ScMnGe2 in Pbam was studied in DFT-r2SCAN, where its E$_{form}$ equals -0.6 eV/atom.

Within r2SCAN+U, tetragonal Ac$_{2}$CuO$_{4}$ in I4/mmm is found to have an E$_{form}$ of -2.9 eV/atom.

rhombohedral NaPmTe$_{2}$ in R$\bar{3}$m was studied in r2SCAN+rVV10, where its E$_{form}$ equals -1.6 eV/atom.

tetragonal CuAgAl in I4mm was studied in DFT-r2SCAN, where its E$_{form}$ equals -0.1 eV/atom.

Within DFT-r2SCAN, PdAg2Ga8 in C2/m is found to have an E$_{form}$ of -0.1 eV/atom.

Within r2SCAN+rVV10, K4Ce3HfSe8 in R-3m is found to have an E$_{form}$ of -1.9 eV/atom.

Within r2SCAN+rVV10, orthorhombic Sr$_{2}$Au$_{2}$Sb in Immm is found to have an E$_{form}$ of -0.9 eV/atom.

Within DFT-r2SCAN, monoclinic La$_{6}$RhIr$_{3}$ in P2$_{1}$/m is found to have an E$_{form}$ of -0.7 eV/atom.

monoclinic CoRhTe$_{4}$ in P2$_{1}$/c was studied in DFT-r2SCAN, where its E$_{form}$ equals -0.3 eV/atom.

monoclinic Tl$_{3}$LaTb$_{2}$Se$_{6}$ in C2/m was studied in r2SCAN+rVV10, where its E$_{form}$ equals -1.6 eV/atom.

Within DFT-r2SCAN, La2Y3Sn2 in C2/m is found to have an E$_{form}$ of -0.6 eV/atom.

trigonal EuMgCdAs$_{2}$ in P3m1 was studied in DFT-r2SCAN, where its E$_{form}$ equals -1.0 eV/atom.

Within r2SCAN+rVV10, monoclinic Cs$_{2}$TlCu$_{2}$Cl$_{6}$ in C2/m is found to have an E$_{form}$ of -1.4 eV/atom.

Within DFT-r2SCAN, ScMnAl5 in P4/mmm is found to have an E$_{form}$ of -0.3 eV/atom.

monoclinic Os$_{2}$As$_{3}$P in Pm was studied in DFT-r2SCAN, where its E$_{form}$ equals -0.4 eV/atom.

hexagonal ScCu$_{2}$In in P6$_{3}$/mmc was studied in DFT-r2SCAN, where its E$_{form}$ equals -0.3 eV/atom.

TlAlW2O8 in P-3m1 was studied in DFT-r2SCAN, where its E$_{form}$ equals -2.4 eV/atom.

Within DFT-r2SCAN, CaZrS3 in Pnma is found to have an E$_{form}$ of -2.0 eV/atom.

triclinic C$_{9}$H$_{10}$ClNO in P$\bar{1}$ was studied in r2SCAN+rVV10, where its E$_{form}$ equals -0.2 eV/atom.

CaMg14Si in Amm2 was studied in DFT-r2SCAN, where its E$_{form}$ equals 0.0 eV/atom.

Mg3Ta2Al18 in Fd-3m was studied in DFT-r2SCAN, where its E$_{form}$ equals -0.1 eV/atom.

Within r2SCAN+rVV10, Rb2Hg2CrBr4 in I4/mmm is found to have an E$_{form}$ of -1.2 eV/atom.

rhombohedral HfTaC$_{2}$ in R$\bar{3}$m was studied in DFT-r2SCAN, where its E$_{form}$ equals -0.9 eV/atom.

Ti2Te in Pnnm was studied in DFT-r2SCAN, where its E$_{form}$ equals -0.5 eV/atom.

Within DFT-r2SCAN, rhombohedral PrAgAl$_{2}$ in R$\bar{3}$m is found to have an E$_{form}$ of -0.4 eV/atom.

monoclinic Pd$_{3}$Cu$_{7}$ in C2/m was studied in DFT-r2SCAN, where its E$_{form}$ equals -0.1 eV/atom.

Within DFT-r2SCAN, cubic Hf$_{6}$Pt$_{7}$Al$_{16}$ in Fm$\bar{3}$m is found to have an E$_{form}$ of -0.9 eV/atom.

Within r2SCAN+rVV10, monoclinic La$_{4}$FeCl$_{5}$ in C2/m is found to have an E$_{form}$ of -1.9 eV/atom.

monoclinic V$_{4}$Mn$_{2}$Al$_{3}$C$_{3}$ in C2/c was studied in DFT-r2SCAN, where its E$_{form}$ equals -0.4 eV/atom.

Within r2SCAN+U, CoV3Sb2(PO4)6 in P1 is found to have an E$_{form}$ of -2.3 eV/atom.

hexagonal Ba$_{2}$Sr$_{3}$Ga$_{5}$Sn in P$\bar{6}$m2 was studied in DFT-r2SCAN, where its E$_{form}$ equals -0.6 eV/atom.

rhombohedral Rb$_{2}$Ba(SeO$_{3}$)$_{2}$ in R$\bar{3}$m was studied in r2SCAN+rVV10, where its E$_{form}$ equals -1.8 eV/atom.